Simulation summary

compound & symmetry & system & functional & remark & result \\
\hline
Ba2NbO4 & I4/mmm & (101) surface, ending in half a plane of O over Ba & r²SCAN & - & work function φ 2.18 eV \\
SiO2 & - & Ga migration by the interstitial mechanism, α-quartz, charge +3 & CCSD(T) embedded in RPA+ & this method missed its lab check & E$_m$ along [0 0 1] 0.18 eV \\
2H-WSe2 & P63/mmc & O on Se's site next to Re on W's site & HSE06 & - & donor level (+/0) above E$_v$ 0.93 eV; donor ionization energy (+/0) 0.52 eV; acceptor ionization energy (0/−) 1.43 eV; acceptor level (0/−) below E$_c$ 0.01 eV \\
(10-10) trigonal V$_6$C$_5$ surface & - & V$_2$C$_3$ (out of V$_4$C$_4$) termination above 2 V & r²SCAN & - & work function φ 3.54 eV \\
(110) half-Heusler TiIrSb surface & - & TiIrSb termination above TiIrSb & r²SCAN & - & outward relaxation of surface Ti atoms relative to the slab center -0.16 Å; outward relaxation of surface Ir atoms relative to the slab center -0.20 Å; outward relaxation of surface Sb atoms relative to the slab center 0.23 Å \\
(110) CsAgF$_3$ surface & I4/mcm & a half layer of Cs termination above F & r²SCAN & - & outward relaxation of surface Cs atoms relative to the slab center -0.18 Å \\
InAlAs2 & R3m & As on In's site, in the growth that favours it most & r2SCAN+rVV10 with HSE06 band edges & - & E$_{form}$ at the VBM (q = +2) 0.40 eV; E$_{form}$ at the VBM (q = +1) 0.68 eV; E$_{form}$ at the VBM (q = 0) 1.36 eV; E$_{form}$ at the VBM (q = -1) 3.09 eV; E$_{form}$ at the VBM (q = -2) 4.82 eV \\
brannerite-type ZnV2O6 & C2/m & V vacancy & r2SCAN with HSE06 band edges & further charges may be stable & number of unpaired electrons in the +1 charge state 0.00; number of unpaired electrons in the 0 charge state 1; number of unpaired electrons in the -1 charge state 2; number of unpaired electrons in the -5 charge state 0.00 \\
YTi$_x$Cr$_{1-x}$O$_3$ (x = 0.5) & Pnma & random alloy & r2SCAN+U & - & enthalpy of mixing 5.2 meV/atom; interaction parameter Ω 0.105 eV per shared site; total spin moment per atom 0.00 μB per atom; density 5.50 g/cm^3; relative volume deviation from Vegard's law 0.1 % \\
(001) BaZn$_2$(BO$_3$)$_2$ surface & P2$_1$2$_1$2$_1$ & a half layer of O termination above Ba, B, O, Zn, 3 O, Zn, BO, BO, Zn, 3 O, Zn, O, B, Ba, 2 O and Ba & r²SCAN & - & position of filled surface states above the valence band edge 0.78 eV; directionally averaged tensile surface stress -0.2 N/m \\
(010) Ba$_3$SnP$_3$ surface & P2$_1$/c & Sn termination above P, from the bulk band edges & r2SCAN+rVV10 & - & EA 2.61 eV \\
(101) Ta$_4$N$_5$ surface & I4/m & N termination above Ta & r²SCAN & - & work function φ 3.70 eV \\
(10-10) Na$_3$InCl$_6$ surface & P-31c & a half layer of Na termination above 2 Cl, from the bulk band edges & r2SCAN+rVV10 & - & ionization potential (IP) 7.41 eV \\
Ag$_2$InAlO$_4$ & P-3m1 & strontium replacing silver (Sr$_{\mathrm{Ag}}$) & r2SCAN with HSE06 band edges & - & donor level (+/0) above E$_v$ 1.99 eV; donor ionization energy (+/0) 0.06 eV \\
Pb(PF$_6$)$_2$ & P-4m2 & - & r2SCAN+rVV10 & - & electron affinity of the monolayer 3.38 eV; layer thickness z$_{max}$ − z$_{min}$ from atomic coordinates 7.08 Å; layer strain upon isolation from the bulk -1.1 %; stacking period per layer in the parent crystal 7.20 Å; shortest interlayer contact 2.88 Å \\
(010) Y$_3$Ir surface & Pnma & Y termination above YIr & r²SCAN & - & outward relaxation of surface Y atoms relative to the slab center -0.16 Å \\